{"formula": "PtNiH6", "sg": "R-3, rhombohedral", "xc": "SevenNet-l3i5 (machine-learned potential)", "shear modulus (Hill average) [GPa]": 15.51, "Young's modulus (Hill average) [GPa]": 42.55, "elastic constant C11 [GPa]": 75.70, "elastic constant C12 [GPa]": 31.56, "elastic constant C13 [GPa]": 54.96, "elastic constant C33 [GPa]": 76.69}
{"formula": "CaCl2", "sg": "Fm-3m", "xc": "PET-OMAD-S (machine-learned potential)", "shear modulus (Hill average) [GPa]": 14.71, "Young's modulus (Hill average) [GPa]": 39.58, "energy relative to the Pnnm structure [meV/atom]": 24.63, "Poisson's ratio (Hill average)": 0.345, "longitudinal speed of sound in a polycrystal [km/s]": 4.949, "transverse speed of sound in a polycrystal [km/s]": 2.408}
{"formula": "Ga5ZnNb2", "sg": "Cmmm, orthorhombic", "xc": "PET-MAD-S 1.6 (machine-learned potential)", "shear modulus (Hill average) [GPa]": 84.49, "Young's modulus (Hill average) [GPa]": 203.2, "Poisson's ratio (Hill average)": 0.203, "longitudinal speed of sound in a polycrystal [km/s]": 5.322, "transverse speed of sound in a polycrystal [km/s]": 3.250, "elastic Debye temperature [K]": 427.9}
{"formula": "CaSrF2Br2", "sg": "P-1, triclinic", "xc": "PBEsol", "shear modulus (Hill average) [GPa]": 9.79, "Young's modulus (Hill average) [GPa]": 26.13, "Poisson's ratio (Hill average)": 0.335, "longitudinal speed of sound in a polycrystal [km/s]": 3.325, "transverse speed of sound in a polycrystal [km/s]": 1.658}
{"formula": "Hf3CN2", "sg": "P-3m1, trigonal", "xc": "PET-OMAD-S (machine-learned potential)", "shear modulus (Hill average) [GPa]": 165.0, "Young's modulus (Hill average) [GPa]": 406.2, "elastic constant C11 [GPa]": 462.5, "elastic constant C12 [GPa]": 134.0, "elastic constant C13 [GPa]": 161.8, "elastic constant C33 [GPa]": 425.9}
{"formula": "Ba4O3", "sg": "P-43m, cubic", "xc": "PBEsol", "shear modulus (Hill average) [GPa]": 9.87, "Young's modulus (Hill average) [GPa]": 27.09, "elastic constant C11 [GPa]": 43.73, "elastic constant C12 [GPa]": 31.12, "elastic constant C44 [GPa]": 13.33, "Poisson's ratio (Hill average)": 0.372}
{"formula": "Sc2In2AlN5", "sg": "R-3m", "xc": "MACE-MPA-0 (machine-learned potential)", "shear modulus (Hill average) [GPa]": 111.0, "Young's modulus (Hill average) [GPa]": 280.7, "elastic constant C11 [GPa]": 366.1, "elastic constant C12 [GPa]": 143.1, "elastic constant C13 [GPa]": 92.20, "elastic constant C33 [GPa]": 399.6}
{"formula": "naumannite (Ag2Se)", "expt.": "Debye temperature = 141 K (298 K)", "xc": "PBEsol", "shear modulus (Hill average) [GPa]": 15.54, "Young's modulus (Hill average) [GPa]": 43.52, "Poisson's ratio (Hill average)": 0.400, "longitudinal speed of sound in a polycrystal [km/s]": 3.305, "transverse speed of sound in a polycrystal [km/s]": 1.347, "elastic Debye temperature [K]": 170.0}
{"formula": "PbCu2Se2Te", "sg": "Imm2, orthorhombic", "xc": "PET-MAD-S 1.6 (machine-learned potential)", "shear modulus (Hill average) [GPa]": 12.53, "Young's modulus (Hill average) [GPa]": 34.85, "Poisson's ratio (Hill average)": 0.390, "longitudinal speed of sound in a polycrystal [km/s]": 3.250, "transverse speed of sound in a polycrystal [km/s]": 1.379, "elastic Debye temperature [K]": 156.6}
{"formula": "ScMgNO", "sg": "P4/mmm, tetragonal", "xc": "r2SCAN", "shear modulus (Hill average) [GPa]": 147.4, "Young's modulus (Hill average) [GPa]": 351.1, "elastic constant C11 [GPa]": 393.5, "elastic constant C12 [GPa]": 65.13, "elastic constant C13 [GPa]": 105.7}
{"formula": "In4GaAl3P8", "sg": "I-4m2", "xc": "PET-MAD-S 1.6+D3(BJ) (machine-learned potential)", "shear modulus (Hill average) [GPa]": 37.58, "Young's modulus (Hill average) [GPa]": 96.44, "elastic constant C11 [GPa]": 132.9, "elastic constant C12 [GPa]": 31.92, "elastic constant C13 [GPa]": 57.86, "elastic constant C33 [GPa]": 106.5}
{"formula": "Al4P3N", "sg": "P-43m", "xc": "GFN1-xTB (tight binding)", "shear modulus (Hill average) [GPa]": 36.56, "Young's modulus (Hill average) [GPa]": 94.08, "highest zone-centre vibration of the computed cell [cm⁻¹]": 382.9, "Poisson's ratio (Hill average)": 0.287, "Vickers hardness (empirical estimate) [GPa]": 5.520, "longitudinal speed of sound in a polycrystal [km/s]": 7.250}
{"formula": "Cu2V2TiTa3", "sg": "Pmm2, orthorhombic", "xc": "SevenNet-0 (machine-learned potential)", "shear modulus (Hill average) [GPa]": 41.43, "Young's modulus (Hill average) [GPa]": 115.2, "highest zone-centre vibration of the computed cell [cm⁻¹]": 310.6, "energy of mixing from Ti2VCu and Ta2VCu in the P42/mmc structure [meV/atom]": -7.871, "Poisson's ratio (Hill average)": 0.391, "longitudinal speed of sound in a polycrystal [km/s]": 4.593}
{"formula": "In3LiSb2Te2", "sg": "P-4m2, tetragonal", "xc": "SevenNet-0 (machine-learned potential)", "shear modulus (Hill average) [GPa]": 10.71, "Young's modulus (Hill average) [GPa]": 28.43, "elastic constant C11 [GPa]": 47.63, "elastic constant C12 [GPa]": 17.45, "elastic constant C13 [GPa]": 21.20, "elastic constant C33 [GPa]": 33.69}
{"formula": "In4HgP4S", "sg": "R3m, rhombohedral", "xc": "SevenNet-0+D3(BJ) (machine-learned potential)", "shear modulus (Hill average) [GPa]": 21.72, "Young's modulus (Hill average) [GPa]": 58.17, "elastic constant C11 [GPa]": 92.15, "elastic constant C12 [GPa]": 43.92, "elastic constant C13 [GPa]": 42.49, "elastic constant C33 [GPa]": 99.71}
{"formula": "NiPdBaSi", "sg": "R3m, rhombohedral", "xc": "MACE-MPA-0 (machine-learned potential)", "shear modulus (Hill average) [GPa]": 24.78, "Young's modulus (Hill average) [GPa]": 65.96, "elastic constant C11 [GPa]": 121.9, "elastic constant C12 [GPa]": 61.21, "elastic constant C13 [GPa]": 30.52, "elastic constant C33 [GPa]": 105.5}